Computed values

formula & space group & system & functional & remark & result \\
\hline
aqueous cleavage of the Si-O bond of Si(C(CH3)3)(OH)2-OSiH3 (a cluster model of a low-k film or a silane's monolayer) by acid hydrolysis with H3O⁺ & - & 3 extra explicit H2O, [etchant] = 1 M, associative pathway & ωB97M-V/SMD//B3LYP-D4 & this method missed its lab check; in ωB97M-V/SMD it lies below a neighboring minimum, so is no barrier from that side; probably too high, as the hydronium must stay beside the bond & relative free energy of TS2 at 25 °C (Si-O cleavage, separated reactants taken as zero) 94.3 kJ mol⁻¹ \\
rhombohedral ZnInGaO$_{4}$ & #160 & B at the Ga position ($\mathrm{B_{Ga}}$), ordered model, charge q = 0, n$_{def}$ = 1×10²⁰ cm⁻³ & r2SCAN + T-matrix and Boltzmann transport & this method missed its lab check; the real, disordered material conducts heat much less well & κ$_{ph}$(300 K) along c 15.5 W/m·K \\
beta-Ga$_{2}$O$_{3}$ & #12 & H at an interstitial site complexed with Ca at the Ga position ($\mathrm{H_{i}}$–$\mathrm{Ca_{Ga}}$), q = +1, S = 1/2, 6-fold coordinated Ga site with a mean O–Ga distance of 2.00 Å, approximate C1 symmetry & DD-PBE0 on HSE06 geometries & - & integrated spin density summed over all Ca sites 0.00 electrons; integrated spin density summed over all Ga sites -0.01 electrons; integrated spin density summed over all H sites 0.00 electrons; integrated spin density summed over all O sites 1.02 electrons \\
one C atom replacing Si in the vicinity of the SiO$_{2}$/4H-SiC(1$\bar{1}$00) interface & - & z = 0.3 Å into a-SiO$_{2}$ (z = 0 at interface 1), bonding neighbors: 1 C, 3 O & HISS & one site in one model; includes a wider rearrangement of the stack; involves a charge that breaks a bond of the interface's own; the same calculation in HSE06 missed its lab check & defect level (0/-2) above E$_{V}$ of 4H-SiC 3.31 eV \\
the aqueous cleavage of the Si-N bond of Si(NH2)F2-NHSiH3 (a cluster model of silicon nitride) by H2PO4⁻ & - & 3 further explicit waters, etchant at 1 mol/L, associative path & r2SCAN-D4/SMD//B3LYP-D4 & this method missed its lab check & complexation free energy at 25 °C (reactant complex minus separated reactants) 13.8 kJ mol⁻¹; free energy of TS1 (Si–O formation with H transfer) relative to the isolated reactants at 25 °C 33.4 kJ mol⁻¹; G$_{rel}$ of the 1st intermediate (adduct, T = 25 °C, referenced to separated reactants) -38.9 kJ mol⁻¹; G(TS2) − ΣG(isolated reactants) for the Si–O bond-forming step at 25 °C -3.7 kJ mol⁻¹; Gibbs free energy of the second intermediate (adduct) relative to the separated reactants at 25 °C -20.9 kJ mol⁻¹; ΔG(separated reactants → H-transfer TS3) at 25 °C -25.2 kJ mol⁻¹ \\
perfect face-centred cubic Cu & - & pure uniaxial strain normal to (320) at 0 K, in the smallest cell, which cannot slip & r2SCAN meta-GGA & - & σ̄_lat at peak normal stress, tension positive 18.2 GPa \\
the reaction Al(CH3CH(CH2)CH3)(iPr-amd)* → Al(CH3CH(CH2)CH3)* + iPr-amd* on Al/Cu-terminated θ-CuAl2(101) & - & iPr-amd: N,N'-diisopropylacetamidinate & rev-vdW-DF2 & this method missed its lab check; the barrier may be too low, as DFT didn't follow the whole path & E$_{TS}$ − E$_{IS}$, with the adsorbed reactant as initial state 1.16 eV \\
bare hexagonal La2O3(0001) & - & F atom (bonded to C, and to La of the surface) of intact adsorbed hexafluoroacetylacetone (enol), coverage 0.83 per nm² & r2SCAN on r2SCAN+rVV10 geometries & - & net Bader charge of the fluorine atom in the ground state -0.68 e \\
a-In-Zn-O (cation ratio In:Zn = 1:1) & - & Zn atom (bonded to 4 O at 1.91 to 2.30 Å), sample 5, generated by quenching, no defect introduced & LAK on r2SCAN geometries & such values missed their lab check; a learned potential made the glass & nuclear quadrupole coupling constant C_Q of ⁶⁷Zn 37.1 MHz \\
gaseous Zr(MeCp)Me & - & name: methyl(methylcyclopentadienyl)zirconium & CCSD(T)//ωB97X-D3(BJ) & not checked against measurements; a ground state's spin is unsure & AEA 0.46 eV; VDE of the anion 0.52 eV \\
HfO$_{2}$ + 6.25 at.% Ba (cation basis), orthorhombic Pbca, antipolar, with 3.12% of O sites empty to balance the dopant charge & - & epitaxially strained to the (001) plane of the polar phase at 0% biaxial strain, in its own lowest-energy orientation, single Hf$_{30}$Ba$_{2}$O$_{62}$ SQS & r2SCAN+rVV10 & - & average Bader charge per Ba atom 1.54 e; average Bader charge per Hf atom 2.72 e; average Bader charge per O atom -1.36 e \\
tetragonal HfSiO$_{4}$ & #141 & H at an interstitial site complexed with Y at the Hf position ($\mathrm{H_{i}}$–$\mathrm{Y_{Hf}}$), charge -1, spin 1/2, about C1 symmetry, nucleus: H with 2 Si at 1.87 to 1.97 Å, 4 O at 1.90 to 2.11 Å and 1 Y at 2.71 Å, part of the defect and with the most spin & DD-PBE0 on HSE06 geometries & this charge is never the stable one & ¹H Fermi contact coupling 1241 MHz; ¹H dipolar hyperfine coupling T (A∥ = a$_{iso}$ + 2T) -4.40 MHz; atomic spin population (Voronoi partitioning) 0.600 electrons \\
cubic Pt & #225 & free-standing 2.94 nm thick (100) film, 15-layer slab at 300 K, current in the [011] direction, from site projections within atomic spheres & DFT (PBEsol) & - & percentage of ballistic conductance due to states more than 75% localized within 5 Å of the surface 4 % \\
tetragonal ZrO$_{2}$:Sn (P42/nmc, Sn at 6.25% of cations) & - & epitaxially strained to the (001) plane of the polar phase at 0% biaxial strain, in its own lowest-energy orientation, single Zr$_{30}$Sn$_{2}$O$_{64}$ SQS & r2SCAN+rVV10 & - & theoretical density 6.119 g/cm^3; effective polar optical phonon frequency 192 cm^-1 \\
bare θ-TaN(0001), Ta termination & - & ordered monolayer of the thiol C6H6S (R-SH → RS* + ½ H2, R = phenyl), 2-molecule cell, 3.84 molecules/nm² & r2SCAN+rVV10 on rev-vdW-DF2 geometries & not checked against measurements & WF of the uncoated surface 5.24 eV \\
amorphous In-Zn oxide (In:Zn = 2:1) & - & O atom (bonded to 2 In and 1 Zn at 1.94 to 2.15 Å), defect-free, quenched sample 3 & r2SCAN with semicore states & such values missed their lab check; a learned potential made the glass & ¹⁷O quadrupole coupling C_Q (eQV_zz/h) 4.04 MHz \\